Relaxed structures from a DFT study of interstitial O near the interface of orthorhombic Hf0.5Zr0.5O2(100) on amorphous Al2O3

They can include metastable forms and reference structures, such as a clean host or a free molecule. Learned potentials proposed many of the starting structures, and made any amorphous part.

A periodic cell (Al108Hf50O363Zr50, charge -1, net moment 1 μB), relaxed in HSE06:
571
Lattice="11.3553 11.343 0 -11.2586 11.343 0 0 0 24.4208" pbc="T T T"
O -4.144 15.308 0.041
O -7.694 8.176 0.117
O 3.62 8.179 0.115
O -3.772 8.676 0.104
O 7.533 8.677 0.105
O -6.824 10.779 0.093
O 4.484 10.78 0.093
O -5.056 12.942 0.085
O 6.257 12.944 0.102
O 7.161 15.313 0.059
O 1.391 3.401 0.168
O -2.678 6.109 0.174
O 1.43 14.739 0.171
O -6.556 15.84 0.224
O 4.751 15.839 0.233
O -2.627 17.445 0.175
O -1.231 10.074 0.392
O 10.074 10.075 0.392
O -0.171 6.465 0.517
O -9.498 10.995 0.514
O 1.813 10.993 0.518
O -2.27 13.526 0.498
O 9.021 13.533 0.484
O -0.12 17.805 0.518
Zr -4.894 11.115 0.945
Zr 6.409 11.116 0.953
Zr 4.147 6.386 1.052
Zr -9.348 12.988 1.133
Zr 1.96 12.986 1.136
Zr 4.194 17.729 1.058
Zr -2.439 4.253 1.153
Zr -0.205 8.319 1.233
Zr -2.391 15.586 1.152
Zr -0.158 19.659 1.233
Hf 1.076 5.07 1.415
Hf 1.124 16.41 1.422
Hf -3.753 7.215 1.507
Hf -8.061 9.736 1.462
Hf 3.248 9.734 1.463
Hf -5.718 14.387 1.456
Hf 5.587 14.389 1.469
Hf -3.702 18.556 1.504
Hf -1.386 11.959 1.552
Hf 9.914 11.964 1.552
O -7.481 13.172 1.796
O 3.827 13.175 1.801
O -3.151 10.964 1.959
O 8.154 10.965 1.959
O -0.659 4.055 2.076
O 1.538 8.613 2.075
O -0.61 15.399 2.082
O 1.584 19.958 2.074
O -5.38 6.188 2.239
O 5.929 6.189 2.233
O -1.857 7.926 2.419
O -1.809 19.268 2.417
O 0.413 1.146 2.485
O 2.796 5.65 2.516
O -6.22 10.22 2.461
O 5.088 10.221 2.461
O 0.468 12.487 2.489
O 2.846 16.992 2.522
O -3.951 14.757 2.552
O 7.354 14.761 2.566
O -7.453 8.008 2.736
O 3.856 8.008 2.736
O -5.204 12.565 2.695
O 6.1 12.567 2.712
O 1.624 3.404 2.777
O -2.941 5.675 2.799
O 1.675 14.75 2.79
O -2.895 17.013 2.799
O -0.749 10.291 2.876
O -0.709 21.641 2.875
O 0.382 6.42 3.096
O -4.206 8.553 3.1
O 7.102 8.555 3.095
O -8.659 10.953 3.112
O 2.651 10.952 3.116
O 0.431 17.763 3.095
O -1.855 13.123 3.207
O 9.443 13.127 3.206
O -6.378 15.302 3.196
O 4.93 15.302 3.216
Zr -2.507 9.651 3.712
Zr 8.795 9.655 3.714
Zr -6.909 11.978 3.722
Zr 4.397 11.976 3.733
Zr -0.157 2.894 3.778
Zr 2.116 7.43 3.791
Zr -0.106 14.234 3.783
Zr 2.161 18.775 3.791
Zr -4.715 5.131 3.867
Zr -4.67 16.473 3.861
Hf 3.074 4.088 4.105
Hf -1.42 6.369 4.081
Hf -5.977 8.648 4.09
Hf 5.334 8.65 4.089
Hf -10.502 10.895 4.103
Hf 0.809 10.894 4.108
Hf -3.692 13.181 4.069
Hf 7.61 13.188 4.084
Hf 3.124 15.429 4.12
Hf -1.372 17.709 4.079
O -3.561 11.117 4.629
O 7.741 11.123 4.631
O -8.065 13.37 4.619
O 3.246 13.369 4.63
O -1.288 4.342 4.668
O -5.848 6.618 4.709
O 5.466 6.622 4.703
O 0.97 8.862 4.66
O -1.23 15.684 4.669
O 1.008 20.206 4.653
O 0.156 1.284 5.119
O 2.419 5.829 5.119
O -2.081 8.103 5.088
O -6.608 10.389 5.112
O 4.702 10.389 5.11
O 0.212 12.625 5.123
O 2.469 17.172 5.123
O -2.031 19.445 5.084
O -4.306 14.873 5.169
O 6.99 14.88 5.187
O 1.319 3.551 5.395
O -3.202 5.831 5.384
O -7.74 8.121 5.386
O 3.574 8.117 5.391
O -5.439 12.63 5.352
O 5.866 12.639 5.382
O 1.377 14.888 5.415
O -3.151 17.17 5.382
O -0.867 21.71 5.45
O -0.906 10.365 5.452
O -0.17 6.578 5.811
O -4.668 8.861 5.797
O 6.647 8.866 5.79
O -9.203 11.093 5.825
O 2.112 11.092 5.831
O -2.399 13.372 5.817
O 8.901 13.377 5.827
O 4.405 15.644 5.843
O -6.888 15.652 5.796
O -0.118 17.918 5.808
Zr -2.559 4.085 6.419
Zr 4.24 6.355 6.408
Zr -0.283 8.629 6.419
Zr -4.79 10.899 6.389
Zr 6.511 10.896 6.398
Zr -9.306 13.13 6.4
Zr 2.01 13.125 6.413
Zr -2.5 15.424 6.415
Zr 4.282 17.707 6.415
Zr -0.246 19.971 6.412
Hf 0.961 5.143 6.726
Hf -3.538 7.422 6.721
Hf -8.045 9.698 6.747
Hf -1.273 11.956 6.729
Hf 10.025 11.953 6.732
Hf -5.749 14.216 6.72
Hf 1.016 16.486 6.73
Hf -3.492 18.766 6.718
Hf 3.261 9.687 6.754
Hf 5.546 14.215 6.756
O -0.734 4.002 7.31
O -5.224 6.268 7.262
O 6.086 6.281 7.253
O 1.541 8.592 7.32
O -2.987 10.825 7.312
O 8.315 10.827 7.318
O -7.469 13.073 7.284
O 3.837 13.067 7.309
O -0.671 15.333 7.31
O 1.586 19.939 7.304
O 0.456 1.104 7.723
O 2.737 5.655 7.7
O 0.514 12.452 7.727
O -3.979 14.744 7.745
O 2.785 17.013 7.706
O -1.774 7.951 7.763
O -6.249 10.207 7.79
O 5.049 10.208 7.783
O 7.315 14.759 7.767
O -1.73 19.293 7.758
O 1.594 3.376 8.014
O -2.858 5.675 7.995
O 3.905 7.946 8.022
O -7.405 7.958 8.009
O -0.658 10.202 8.046
O -5.106 12.496 8.015
O 6.197 12.497 8.048
O -2.806 17.012 7.991
O -0.617 21.542 8.046
O 1.665 14.733 8.062
O -6.339 15.355 8.384
O 0.44 17.648 8.446
O 0.397 6.288 8.463
O -4.13 8.524 8.453
O 7.17 8.518 8.45
O -8.608 10.808 8.493
O 2.7 10.813 8.498
O -1.839 13.11 8.479
O 9.46 13.118 8.486
O 4.959 15.332 8.493
Zr -0.185 2.859 9.048
Zr -4.671 5.157 9.024
Zr -6.854 11.928 9.043
Zr -4.628 16.49 9.007
Zr 2.179 18.724 9.013
Zr 2.155 7.36 9.053
Zr -2.455 9.713 9.09
Zr 8.839 9.704 9.096
Zr 4.453 11.903 9.055
Zr -0.137 14.193 9.057
Hf 3.124 4.001 9.3
Hf -10.472 10.81 9.298
Hf 0.843 10.794 9.308
Hf -1.411 6.39 9.361
Hf 5.39 8.528 9.446
Hf -5.911 8.58 9.415
Hf -3.647 13.19 9.417
Hf 7.667 13.191 9.433
Hf 3.16 15.333 9.379
Hf -1.364 17.728 9.357
O -5.912 6.54 9.836
O 5.422 6.511 9.854
O 0.957 8.793 9.939
O -8.081 13.288 9.895
O 3.269 13.299 9.945
O 1.009 20.155 9.931
O -1.216 4.364 10.013
O -3.581 11.173 9.978
O 7.733 11.176 9.982
O -1.146 15.709 10.002
O 2.488 5.699 10.235
O 2.516 17.071 10.239
O 0.216 1.188 10.291
O 0.276 12.523 10.295
O -4.191 14.936 10.332
O -2.005 8.119 10.414
O 7.08 14.931 10.362
O -1.938 19.453 10.41
O -6.558 10.341 10.507
O 4.76 10.31 10.506
O -3.229 5.883 10.553
O -0.984 10.425 10.64
O 10.323 10.431 10.639
O -3.162 17.221 10.553
O 1.309 3.476 10.689
O 3.562 8.004 10.701
O -7.766 8.061 10.672
O -5.515 12.713 10.688
O 5.8 12.681 10.725
O 1.383 14.809 10.728
O -6.835 15.5 10.941
O -4.524 8.909 11.012
O 6.825 8.907 10.996
O -2.333 13.368 11.149
O -0.206 6.608 11.184
O -9.175 10.935 11.204
O 2.134 10.904 11.191
O 8.952 13.367 11.175
O 4.429 15.579 11.233
O -0.112 17.953 11.171
Zr -9.362 12.918 11.509
Zr 1.949 12.874 11.534
Zr 4.159 17.618 11.64
Zr -0.193 20.095 11.649
Zr -2.667 4.163 11.668
Zr 4.125 6.102 11.731
Zr -0.239 8.752 11.662
Zr -4.809 10.896 11.698
Zr 6.52 10.853 11.711
Zr -2.61 15.499 11.654
Hf 0.771 5.034 11.883
Hf 0.86 16.389 11.885
Hf -3.433 7.425 11.964
Hf -3.39 18.751 11.969
Hf -7.921 9.54 12.125
Hf 3.409 9.485 12.127
Hf -1.24 11.955 12.179
Hf 10.073 11.957 12.183
Hf 5.4 14.074 12.229
Hf -5.946 14.186 12.224
O -5.401 6.838 12.349
O 5.903 6.875 12.349
O -0.867 4.103 12.691
O 2.26 6.025 12.676
O -2.879 10.713 12.713
O 8.446 10.684 12.713
O -0.79 15.462 12.661
O 2.412 17.264 12.731
O 1.504 8.566 12.802
O 3.48 13.329 12.762
O -7.861 13.46 12.776
O 1.553 19.87 12.799
O 0.401 1.662 12.889
O 0.456 12.982 12.924
O -4.112 14.697 12.95
O 7.178 14.718 12.982
O -2.99 5.718 13.109
O -1.645 8.108 13.128
O -0.194 10.362 13.118
O -2.93 17.044 13.107
O -1.577 19.416 13.111
O -0.138 21.691 13.116
O -6.118 9.81 13.187
O 5.212 9.803 13.178
O -5.2 12.282 13.194
O 6.16 12.26 13.214
O 4.543 4.582 13.327
O -7.488 7.7 13.436
O 3.815 7.711 13.494
O -3.932 8.276 13.822
O 7.4 8.253 13.837
O -1.84 1.945 13.94
O 1.36 3.944 13.891
Al -5.681 7.802 13.898
Al 5.638 7.769 13.93
O -8.456 10.434 13.917
O 2.88 10.451 13.898
O -1.801 13.302 13.91
Al -0.27 14.317 13.945
O 1.427 15.213 13.916
Al -0.292 2.956 13.993
Al 2.163 18.495 14.049
Al 2.103 7.177 14.061
Al -2.659 9.532 14.075
Al 8.676 9.503 14.079
O 4.472 15.144 14.144
Al 1.21 9.932 14.188
Al 2.95 14.245 14.191
Al 1.233 21.229 14.212
Al 2.765 2.845 14.265
Al -3.312 14.055 14.359
Al 8.01 14.063 14.373
O 0.28 6.412 14.497
O 0.364 17.705 14.459
Al -1.156 7.386 14.747
Al -1.091 18.671 14.714
Al -3.618 5.727 14.758
O -5.37 6.081 14.805
Al -4.898 11.692 14.821
Al 6.452 11.677 14.841
Al -3.564 17.076 14.755
O 5.977 6.117 14.878
Al -7.113 9.945 15.022
Al 4.223 9.95 14.999
O -6.949 14.663 14.994
Al 4.485 5.123 15.11
Al 4.529 16.516 15.208
O 2.737 5.818 15.338
O 1.563 8.452 15.297
O 7.777 10.549 15.258
O -3.571 10.557 15.261
O 1.651 19.74 15.299
O 1.86 2.009 15.402
O -3.189 4.131 15.437
Al 0.946 5.008 15.405
O -1.306 9.084 15.403
O -3.151 15.469 15.41
Al 1.019 16.305 15.403
O 2.808 17.149 15.361
O -1.238 20.354 15.386
O -6.048 8.527 15.496
O 5.296 8.556 15.503
O -4.237 13.14 15.485
O 7.064 13.155 15.493
O -0.499 3.887 15.611
O 0.773 10.992 15.634
O 2.408 13.445 15.558
O -0.442 15.208 15.589
O -2.412 6.628 15.741
O -10.584 10.877 15.671
O -2.316 17.916 15.744
O -6.276 11.339 15.799
O 5.067 11.332 15.806
O 3.242 9.95 16.523
Al -9.741 12.179 16.54
Al 1.718 12.244 16.51
O -8.084 9.94 16.552
Al -0.303 9.983 16.576
Al -0.297 21.233 16.615
Al -1.92 3.96 16.695
Al -1.881 15.344 16.652
O 4.465 5.026 16.945
Al 2.193 8.672 16.947
Al -3.11 10.321 16.949
Al 6.12 8.138 17.006
Al -5.191 8.161 17.004
Al 8.176 10.298 16.955
O 4.493 16.243 16.962
Al 2.249 19.978 16.961
O 1.163 5.267 17.224
Al 7.373 13.342 17.188
Al -3.937 13.352 17.181
O 1.208 16.577 17.227
O -2.235 2.306 17.336
O -3.46 8.646 17.335
O 7.856 8.624 17.325
O -2.183 13.686 17.273
Al 2.924 5.712 17.434
O -4.665 6.472 17.444
O 9.775 10.847 17.45
O -1.504 10.924 17.433
Al -6.994 11.034 17.487
Al 4.346 11.003 17.491
Al 2.963 17.003 17.481
O -4.582 17.818 17.479
Al -2.755 6.889 17.666
O 7.321 11.643 17.742
O 0.522 12.734 17.748
Al -2.702 18.22 17.678
O 0.388 1.294 17.828
O 3.066 7.425 17.78
O 0.699 9.197 17.811
O -3.958 11.659 17.76
O -8.497 12.046 17.808
O 3.128 18.721 17.785
O 0.754 20.487 17.834
O -5.971 9.435 17.925
O 5.355 9.429 17.936
O 2.836 11.976 17.866
O -4.824 14.589 17.883
O 6.487 14.574 17.897
Al -5.335 16.229 17.902
Al 5.985 16.211 17.92
O -2.319 5.086 17.996
O -2.252 16.421 17.997
Al -1.146 12.562 18.182
O -0.987 7.169 18.262
Al 10.073 12.462 18.323
O -0.936 18.494 18.282
Al 0.218 5.879 18.597
Al 0.251 17.187 18.603
O -6.219 11.664 18.99
O 5.097 11.651 19.016
Al -9.633 12.437 19.182
Al 1.678 12.423 19.175
O 3.09 5.371 19.288
Al 0.031 8.359 19.306
O 3.147 16.681 19.304
Al 0.086 19.665 19.33
O 1.203 7.03 19.495
Al -4.388 11.455 19.464
Al 6.92 11.471 19.452
O 1.253 18.325 19.507
Al -6.328 9.22 19.604
Al 5.003 9.234 19.621
O 1.667 2.854 19.744
O -3.332 6.816 19.732
Al 3.048 7.258 19.747
O -5.413 16.293 19.677
O 5.893 16.288 19.685
O -3.271 18.147 19.745
O -1.115 2.159 19.816
O -0.452 4.764 19.783
O -8.102 9.197 19.842
O -1.089 13.434 19.767
O 1.708 14.179 19.755
O -0.416 16.063 19.785
Al 3.094 18.58 19.764
O -6.325 7.483 19.872
O 4.992 7.496 19.873
O 3.225 9.217 19.855
O 8.884 11.559 19.921
Al -2.267 5.157 19.957
O -10.776 11.184 20.03
O 0.512 11.19 19.985
Al -2.225 16.478 19.965
O -1.484 8.913 20.148
O -2.534 11.503 20.07
Al 3.042 3.906 20.229
O -1.433 20.245 20.159
O -3.204 3.73 20.328
Al -5.006 6.465 20.349
Al 6.304 6.467 20.341
O -6.829 14.19 20.329
O 4.487 14.176 20.343
O -3.151 15.039 20.315
Al 3.084 15.22 20.251
Al 0.087 3.233 20.424
O -4.929 10.028 20.358
O 6.427 10.043 20.365
Al -6.822 12.435 20.444
O -4.484 12.982 20.361
O 6.877 12.979 20.368
Al 0.108 14.523 20.411
O -8.497 11.883 20.489
O 2.788 11.891 20.52
Al 4.461 12.422 20.453
Al -5.002 14.733 20.463
Al 6.314 14.728 20.485
Al -2.688 13.307 20.64
Al 8.65 13.362 20.644
Al -1.08 10.604 20.672
Al 10.252 10.585 20.675
Al -9.258 10.24 20.755
Al 2.046 10.243 20.757
O 0.815 8.953 20.984
O 0.868 20.275 20.987
Al -2.407 7.706 21.15
Al -2.354 19.032 21.162
O -1.991 6.004 21.574
O -1.936 17.327 21.581
O 3.031 7.183 21.811
O 3.081 18.513 21.816
O 2.503 4.308 21.93
O 2.542 15.633 21.942
O -3.574 8.72 22.037
O 7.74 8.713 22.043
O -6.27 11.65 21.968
O 5.033 11.648 21.969
O 0.215 2.78 22.133
O -4.896 6.263 22.088
Al -4.999 10.301 22.11
Al 6.307 10.312 22.118
O 0.24 14.091 22.123
O -4.845 17.61 22.082
O -5.047 14.88 22.279
O 6.277 14.866 22.298
Al 0.263 8.121 22.415
O -8.525 10.098 22.42
O 2.776 10.1 22.427
O -1.025 10.57 22.424
O 10.261 10.569 22.424
O -2.544 13.413 22.41
O 8.782 13.412 22.41
Al 0.315 19.45 22.424
O 0.462 6.364 22.452
O 0.514 17.695 22.457
Al 2.123 5.914 22.646
O -6.016 8.895 22.567
O 5.293 8.901 22.557
Al 2.173 17.243 22.654
Al -7.718 8.553 22.809
Al 3.59 8.558 22.807
Al 1.793 2.992 22.918
O -1.449 7.994 22.903
Al 1.814 14.319 22.92
O -1.397 19.326 22.908
Al -4.718 7.786 23.119
Al 6.588 7.789 23.114
Al -7.626 11.486 23.112
Al 3.675 11.485 23.117
Al -1.251 6.007 23.299
Al -1.2 17.338 23.305
Al -1.122 2.478 23.425
Al -2.469 9.584 23.413
Al 8.835 9.579 23.415
O -3.895 10.865 23.4
O 7.414 10.869 23.4
O -8.534 12.949 23.388
O 2.765 12.947 23.392
Al -1.092 13.808 23.43
Al 7.345 13.847 23.41
Al -3.996 13.853 23.376
Al -5.205 16.337 23.407
Al 6.103 16.33 23.416
O -1.273 4.231 23.786
O 0.805 8.94 23.841
Al 0.236 10.677 23.827
O -1.221 15.564 23.788
O 0.852 20.288 23.839
Al 0.278 22.023 23.828
O -0.177 1.097 24.234
O -0.124 12.435 24.235
O -5.384 6.69 24.343
O 5.923 6.69 24.338
O 2.425 5.833 24.374
O 2.474 17.171 24.38
